When NdAlO₃ (hexagonal, 4H polytype) (fully relaxed) is calculated with DFT (LDA) (remark: not checked against measurements; the 4H hexagonal cell's phonons weren't tested), the energy difference ΔE relative to the perovskite structure is 518.1 meV per formula unit.